Computed values

1. Cd₂GeS₄ (No. 121): vdW-DF-cx directionally averaged hole effective mass (harmonic mean) 0.859 m₀
2. CsNa₂Cl₃ (No. 164): AK13 directionally averaged hole effective mass (harmonic mean) 2.350 m₀
3. Co8P8Te5Se3 (P1), -3% biaxial strain in the (001) plane, other dimensions held: GGA-PBEsol directionally averaged hole effective mass (harmonic mean) 0.379 m₀, elastic strain energy 36.25 meV per atom, avg. in-plane stress (+ = tension) -13.40 GPa
4. CO₂-III, P = 8 GPa: LDA directionally averaged hole effective mass (harmonic mean) 1.776 m₀
5. YGaO₃ (No. 99), lattice fixed to that of BiGaO₃: TASK (remark: doubtful) directionally averaged hole effective mass (harmonic mean) 1.017 m₀
6. Ca₂LaNbO₆ (No. 12): GGA-PBEsol directionally averaged hole effective mass (harmonic mean) 2.184 m₀
7. Rb2GeBr2I2 (I4/mmm), +2% biaxial strain in the (001) plane: LAK directionally averaged hole effective mass (harmonic mean) 0.283 m₀, elastic strain energy 3.830 meV per atom, avg. in-plane stress (+ = tension) 0.738 GPa
8. MoW₃Te₈ (No. 44), biaxially strained by +2% in the (010) plane: rev-vdW-DF2 (remark: doubtful) directionally averaged hole effective mass (harmonic mean) 1.194 m₀
9. BaCdAsF (P4/nmm), -1.5% uniaxial strain along [001]: GGA-PBEsol directionally averaged hole effective mass (harmonic mean) 0.349 m₀, elastic strain energy 0.689 meV per atom, uniaxial tensile stress (negative in compression) -0.623 GPa
10. LaBiH₂I₄ (No. 12): SOGGA directionally averaged hole effective mass (harmonic mean) 0.939 m₀
11. Zn₂Cd₃Se₃Te₂ (No. 160): r²SCAN directionally averaged hole effective mass (harmonic mean) 0.281 m₀
12. Sb₂Si₃S₉ (No. 176): GLLB-SC directionally averaged hole effective mass (harmonic mean) 3.077 m₀
13. Ca₃PClBr₂ (No. 123): optB88-vdW directionally averaged hole effective mass (harmonic mean) 0.403 m₀
14. C₆H₁₀F₆N₂Si (No. 13): r²SCAN+rVV10 (remark: doubtful) directionally averaged hole effective mass (harmonic mean) 5.379 m₀
15. γ-Si₃N₄, uniaxial [110] strain of +0.8%: GGA-PBEsol directionally averaged hole effective mass (harmonic mean) 0.758 m₀, elastic strain energy 0.967 meV per atom, uniaxial tensile stress (negative in compression) 4.885 GPa
16. Rb₂LaInO₄ (No. 10), lattice fixed to that of Rb₂LaYO₄: mBJ (remark: doubtful) directionally averaged hole effective mass (harmonic mean) 1.964 m₀
17. Ba2Ca4TiO8 (I4/mmm): GGA-PBEsol (remark: doubtful) directionally averaged hole effective mass (harmonic mean) 0.794 m₀
18. 21R-SiC (No. 160), under +4.5% shear between [1-100] and [11-20]: GFN1-xTB (tight binding) directionally averaged hole effective mass (harmonic mean) 1.017 m₀ [experiment: unstrained SiC (alpha, wurtzite, P63mc): hole mass = 1 m_e (300 K)]
19. Ge₂ZrF₈ (No. 12), uniaxial [010] strain of +0.5%: rev-vdW-DF2 directionally averaged hole effective mass (harmonic mean) 1.518 m₀, elastic strain energy 0.090 meV per atom, uniaxial tensile stress (negative in compression) 0.526 GPa
20. Ba₂SrBr₆ (No. 189): vdW-DF3-opt2 directionally averaged hole effective mass (harmonic mean) 0.962 m₀, Voigt–Reuss–Hill shear modulus 15.64 GPa, Hill Young's modulus EH 40.69 GPa, elastic stiffness c11 55.32 GPa, elastic stiffness c12 27.65 GPa
21. thiourea (CH₄N₂S) phase VI, P = 3 GPa: r²SCAN+D3(BJ)-ATM directionally averaged hole effective mass (harmonic mean) 1.625 m₀
22. Sr2Sc2O5 (P4/mmm), -2% uniaxial strain along [100]: SCAN+rVV10 (remark: doubtful) directionally averaged hole effective mass (harmonic mean) 1.165 m₀
23. alpha-CF4 (C2/c), at 1 GPa: HSE06+D3 (remark: doubtful) directionally averaged hole effective mass (harmonic mean) 7.783 m₀
24. BeZn₅Se₂Te₄ (No. 156): SCAN directionally averaged hole effective mass (harmonic mean) 0.294 m₀
25. PbZn₄SSe₄ (No. 119): GAM directionally averaged hole effective mass (harmonic mean) 1.123 m₀
26. Na₂SnBrI₃ (No. 107): vdW-DF-C09 directionally averaged hole effective mass (harmonic mean) 0.135 m₀
27. B3 MgSe: r²SCAN directionally averaged hole effective mass (harmonic mean) 0.571 m₀
28. Ba₃Ti₂O₇ (No. 44), biaxially strained by -1% in the (010) plane: SG4 (remark: doubtful) directionally averaged hole effective mass (harmonic mean) 1.200 m₀
29. LiBrI6 (R-3m): r²SCAN directionally averaged hole effective mass (harmonic mean) 1.675 m₀
30. Mg3Hg2ZnTe6 (Cm), on the lattice of Cd3Hg2ZnTe6: r²SCAN directionally averaged hole effective mass (harmonic mean) 0.270 m₀
31. Na₂CdSnSSe₃ (No. 8): HSE (remark: doubtful) directionally averaged hole effective mass (harmonic mean) 1.371 m₀
32. Ga₆Al₂Se₅S₃ (No. 156): r²SCAN+D3(BJ) directionally averaged hole effective mass (harmonic mean) 0.580 m₀